compound & space group & system & theory & density of electronic states g(E) within roughly 0.4 eV on either side of the Fermi level [states/eV per atom] \\
\hline
MgAgBi & P4/nmm & S substituting for Bi, 1 in 8 & HSE & 0.183 \\
Al4Zr2C5 & R-3m, rhombohedral & - & r²SCAN & 0.152 \\